* OSG network (SiCOH) of composition Si27C18O45H54 with 1.5 silicon atoms per CH3 group, reaction Si-O + HBr → Si-Br + H-O of one molecule with one Si-O bond, one bond selected for low ETS, r = 1.65 Å, θ(Si–O–Si) = 127°, nearest neighbors of attacked Si: 3 O and 1 C, of leaving O: 2 Si: r²SCAN+rVV10 (remark: the glass is a bond-switching model) ZPE correction to the energy of the unreacted molecule next to the bond (relative to the free gas and bare glass) 0.05 eV, ΔZPE of reaction (vs. free molecule + bare glass) 0.12 eV
* organosilicate glass (SiCOH) with one methyl group to each Si (modelled as Si22C22O33H66), reaction Si-CH3 + HF → Si-F + CH4 of one molecule with one Si-CH3 bond, at one 1.85 Å bond picked for a low transition state, with the attacked Si bonded to 2 O and 2 C, and the leaving C to 3 H and 1 Si at angles of 111°, 111° and 113° to the bond: r²SCAN+rVV10 (remark: the glass is a bond-switching model) ZPE correction to the energy of the unreacted molecule next to the bond (relative to the free gas and bare glass) 0.08 eV, ΔZPE‡ relative to the separated gas molecule and glass host -0.01 eV, ZPE-corrected minus uncorrected reaction energy (relative to the free gas and the empty glass, by-product released to the gas phase) 0.04 eV
* a-SiO2 with OH:Si = 1:6 (Si36O75H6 cell), reaction Si-O + HCl → Si-Cl + H-O of one molecule with one Si-O bond, for one representative 1.6 Å Si–O bond, attacked Si coordinated by 4 O, leaving O by 2 Si, Si–O–Si angle 150°: r²SCAN+rVV10 (remark: the glass is a bond-switching model) ZPE correction to the energy of the unreacted molecule next to the bond (relative to the free gas and bare glass) 0.05 eV, ΔZPE‡ relative to the separated gas molecule and glass host 0.11 eV, ΔZPE of reaction (vs. free molecule + bare glass) 0.13 eV
* hydrogenated a-SiCN containing 39 atom % H (Si36N22C28H54 supercell), reaction Si-N + H2O → Si-OH + H-N of one molecule with one Si-N bond, at one 1.77 Å bond chosen for its low-energy transition state, attacked Si coordinated by 2 N and 2 C, leaving N by 1 H and 2 Si at 116° and 118° to that bond: r²SCAN+rVV10 (remark: the glass is a bond-switching model) ZPE correction to the energy of the unreacted molecule next to the bond (relative to the free gas and bare glass) 0.08 eV, ΔZPE of reaction (vs. free molecule + bare glass) 0.15 eV
* OSG network (SiCOH) of composition Si30C10O55H30 with a third as many CH3 groups as silicon atoms, reaction Si-CH3 + HCl → Si-Cl + CH4 of one molecule with one Si-CH3 bond, for one 1.84 Å Si–C bond selected for low transition-state energy, attacked Si coordinated by 3 O and 1 C, leaving C by 3 H and 1 Si, at 111°, 111° and 111° to the breaking bond: r²SCAN+rVV10 (remark: the glass is a bond-switching model) ZPE correction to the energy of the unreacted molecule next to the bond (relative to the free gas and bare glass) 0.06 eV, ΔZPE‡ relative to the separated gas molecule and glass host 0.06 eV, ZPE-corrected minus uncorrected reaction energy (relative to the free gas and the empty glass, by-product released to the gas phase) 0.08 eV
* borosilicate glass with four B to 15 Si (modelled as Si30B8O72), reaction B-O + HF → B-F + H-O of one molecule with one B-O bond, at one 1.38 Å bond picked for a low product, with the attacked B bonded to 3 O, and the leaving O to 2 B at an angle of 130° to the bond: r²SCAN+rVV10 (remark: the glass is a bond-switching model) ZPE correction to the energy of the unreacted molecule next to the bond (relative to the free gas and bare glass) 0.08 eV, ΔZPE‡ relative to the separated gas molecule and glass host -0.03 eV, ΔZPE of reaction (vs. free molecule + bare glass) 0.11 eV
* a-SiC:H with 42 at.% H (modeled as Si40C44H60), reaction Si-C + NH3 → Si-NH2 + H-C of one molecule with one Si-C bond, one representative site: d(Si–C) = 1.91 Å, attacked Si neighbors 4 C, leaving C neighbors 1 H + 3 Si, ∠Si–C–X = 107°, 111°, 115° from this bond: r²SCAN+rVV10 (remark: the glass is a bond-switching model) ZPE correction to the energy of the unreacted molecule next to the bond (relative to the free gas and bare glass) 0.16 eV, ΔZPE‡ relative to the separated gas molecule and glass host 0.00 eV
* glassy Na2Si2O5, reaction Si-O + H2O → Si-OH + H-O of one molecule with one Si-O bond, at a representative 1.63 Å Si–O bond, with the attacked Si coordinated by 4 O, and the leaving O by 2 Si and 1 Na at 117° and 122° to that bond: r²SCAN+rVV10 (remark: a learned potential made the glass; other bonds change too) ZPE correction to the energy of the unreacted molecule next to the bond (relative to the free gas and bare glass) 0.12 eV, ΔZPE of reaction (vs. free molecule + bare glass) 0.06 eV
* amorphous Si28B6P4O75 (BPSG, 3 B : 2 P : 14 Si), reaction B-O + HCl → B-Cl + H-O of one molecule with one B-O bond, one scissile bond (1.37 Å, chosen for a low TS), attacked B center bound to 3 O, leaving-group O to 1 B and 1 Si at 127° to the scissile bond: r²SCAN+rVV10 (remark: the glass is a bond-switching model) ZPE correction to the energy of the unreacted molecule next to the bond (relative to the free gas and bare glass) 0.06 eV
* amorphous SiOCN network in which 11% of the atoms are hydrogen (simulation cell Si40O40N18C10H14), reaction Si-N + H2 → Si-H + H-N of one molecule with one Si-N bond, single representative site, d(Si–N) = 1.71 Å, attacked Si coordination: 1 O + 3 N, leaving N coordination: 3 Si, ∠Si–N–Si = 117° and 135° to the breaking bond: r²SCAN+rVV10 (remark: the glass is a bond-switching model) ZPE correction to the energy of the unreacted molecule next to the bond (relative to the free gas and bare glass) 0.20 eV
* amorphous silicon oxycarbide with 9% C and no H (modelled as Si42C10O64), reaction Si-O + H2 → Si-H + H-O of one molecule with one Si-O bond, at one 1.68 Å bond picked for a low product, with the attacked Si bonded to 3 O and 1 C, and the leaving O to 2 Si at an angle of 125° to the bond: r²SCAN+rVV10 (remark: the glass is a bond-switching model) ZPE correction to the energy of the unreacted molecule next to the bond (relative to the free gas and bare glass) 0.03 eV, ΔZPE‡ relative to the separated gas molecule and glass host 0.10 eV, ΔZPE of reaction (vs. free molecule + bare glass) 0.25 eV
* amorphous HfO2, reaction Hf-O + CH3OH → Hf-OCH3 + H-O of one molecule with one Hf-O bond, at one 2.4 Å bond picked for a low transition state, with the attacked Hf bonded to 6 O, and the leaving O to 4 Hf at angles of 88°, 122° and 132° to the bond: r²SCAN+rVV10 (remark: a learned potential made the glass; other bonds change too) ZPE correction to the energy of the unreacted molecule next to the bond (relative to the free gas and bare glass) 0.13 eV
* carbon-bridged OSG (SiCOH) with bridging CH2:O = 1:3 (model Si32C16O48H32), reaction Si-C + HF → Si-F + H-C of one molecule with one Si-C bond, for one 1.85 Å Si–C bond selected for low transition-state energy, attacked Si coordinated by 2 O and 2 C, leaving C by 2 H and 2 Si, at 107°, 108° and 120° to the breaking bond: r²SCAN+rVV10 (remark: the glass is a bond-switching model) ZPE correction to the energy of the unreacted molecule next to the bond (relative to the free gas and bare glass) 0.08 eV, ΔZPE‡ relative to the separated gas molecule and glass host -0.01 eV, ΔZPE of reaction (vs. free molecule + bare glass) 0.11 eV
* Si36F8O68 model of FSG (SiOF) containing 7 atom % F, reaction Si-O + H2 → Si-H + H-O of one molecule with one Si-O bond, scissile bond of 1.63 Å chosen to give a low-energy product, attacked Si center 4-fold coordinated by O, departing O 2-fold by Si with a bond angle of 123°: r²SCAN+rVV10 (remark: the glass is a bond-switching model) ZPE correction to the energy of the unreacted molecule next to the bond (relative to the free gas and bare glass) 0.08 eV, ΔZPE‡ relative to the separated gas molecule and glass host 0.11 eV, ΔZPE of reaction (vs. free molecule + bare glass) 0.25 eV
* a-SiN:H with 20 at.% H (Si44N62H26 model), reaction Si-H + H2 → Si-H + H2 of one molecule with one Si-H bond, one typical 1.47 Å Si–H bond, bonded neighbours: 1 H and 3 N for the target Si, 1 Si for the outgoing H: r²SCAN+rVV10 (remark: the glass is a bond-switching model) ZPE correction to the energy of the unreacted molecule next to the bond (relative to the free gas and bare glass) 0.09 eV
* glassy MgSiO3, reaction Si-O + H2O → Si-OH + H-O of one molecule with one Si-O bond, for one 1.6 Å Si–O bond chosen for a low-energy transition state, attacked Si bonded to 4 O, leaving O bonded to 1 Si and 3 Mg at 116°, 118° and 139° to that bond: r²SCAN+rVV10 (remark: a learned potential made the glass; other bonds change too; counted from a lower form of the glass) ZPE correction to the energy of the unreacted molecule next to the bond (relative to the free gas and bare glass) 0.12 eV
* glassy Si2N2O, reaction Si-O + HF → Si-F + H-O of one molecule with one Si-O bond, site selected as typical, Si–O distance 1.61 Å, first shell of 3 O and 1 N for the attacked Si and 2 Si for the leaving O, Si–O–Si = 122°: r²SCAN+rVV10 (remark: a learned potential made the glass) ZPE correction to the energy of the unreacted molecule next to the bond (relative to the free gas and bare glass) 0.08 eV
* glassy Hf2Si2O5N2, reaction Si-N + H2O → Si-OH + H-N of one molecule with one Si-N bond, at one 1.78 Å bond picked for a low transition state and for a low product, with the attacked Si bonded to 3 O and 1 N, and the leaving N to 3 Si at angles of 116° and 120° to the bond: r²SCAN+rVV10 (remark: a learned potential made the glass) ZPE correction to the energy of the unreacted molecule next to the bond (relative to the free gas and bare glass) 0.10 eV, ΔZPE of reaction (vs. free molecule + bare glass) 0.13 eV
* amorphous SiBCN network in which 8% of the atoms are hydrogen (simulation cell Si28B24N54C8H10), reaction Si-C + H2 → Si-H + H-C of one molecule with one Si-C bond, attack on Si bonded to 2 N and 2 C, cleaving one typical 1.9 Å bond to C that carries 2 B and 2 Si, at 95°, 115° and 130° to that bond: r²SCAN+rVV10 (remark: the glass is a bond-switching model; this glass's gap and easiest reactions may be those of defects) ZPE correction to the energy of the unreacted molecule next to the bond (relative to the free gas and bare glass) 0.26 eV, ΔZPE of reaction (vs. free molecule + bare glass) 0.31 eV
* a-Si:H supercell of composition H12Si108 (hydrogen atomic fraction 10%), reaction Si-H + H2O → Si-OH + H2 of one molecule with one Si-H bond, at one 1.5 Å bond picked for a low product, with the attacked Si bonded to 1 H and 3 Si, and the leaving H to 1 Si: r²SCAN+rVV10 (remark: a learned potential made the glass; some cells of the glass have a lower form) ZPE correction to the energy of the unreacted molecule next to the bond (relative to the free gas and bare glass) 0.04 eV, ΔZPE‡ relative to the separated gas molecule and glass host -0.07 eV, ZPE-corrected minus uncorrected reaction energy (relative to the free gas and the empty glass, by-product released to the gas phase) -0.15 eV
* amorphous SiO2, reaction Si-O + HF → Si-F + H-O of one molecule with one Si-O bond, at one 1.65 Å bond picked for a low product, with the attacked Si bonded to 4 O, and the leaving O to 2 Si at an angle of 157° to the bond: r²SCAN+rVV10 (remark: a learned potential made the glass) ZPE correction to the energy of the unreacted molecule next to the bond (relative to the free gas and bare glass) 0.08 eV, ΔZPE‡ relative to the separated gas molecule and glass host 0.00 eV, ΔZPE of reaction (vs. free molecule + bare glass) 0.11 eV
* Si32P4O74 supercell representing PSG with Si/P = 8, reaction P=O + HF → P(F)-OH of one molecule with one P=O bond, for a typical P=O bond of 1.45 Å, d(P–O) = 1.45, 1.55, 1.55, 1.59 Å at the attacked P, doubly bonded O coordinated to 1 P: r²SCAN+rVV10 (remark: the glass is a bond-switching model) ZPE correction to the energy of the unreacted molecule next to the bond (relative to the free gas and bare glass) 0.07 eV, ΔZPE‡ relative to the separated gas molecule and glass host 0.05 eV, ΔZPE of reaction (vs. free molecule + bare glass) 0.13 eV
* glassy AlN, reaction Al-N + NH3 → Al-NH2 + H-N of one molecule with one Al-N bond, for one 2.06 Å bond chosen for a low-energy transition state, attacked Al bonded to 5 N, leaving N bonded to 4 Al at 99°, 116° and 137° to that bond: r²SCAN+rVV10 (remark: a learned potential made the glass; other bonds change too) ZPE correction to the energy of the unreacted molecule next to the bond (relative to the free gas and bare glass) 0.13 eV, ΔZPE‡ relative to the separated gas molecule and glass host 0.02 eV, ΔZPE of reaction (vs. free molecule + bare glass) 0.15 eV
* glassy GeO2, reaction Ge-O + H2 → Ge-H + H-O of one molecule with one Ge-O bond, for one representative 1.75 Å Ge–O bond, attacked Ge coordinated by 4 O, leaving O by 2 Ge, Ge–O–Ge angle 132°: r²SCAN+rVV10 (remark: a learned potential made the glass) ZPE correction to the energy of the unreacted molecule next to the bond (relative to the free gas and bare glass) 0.04 eV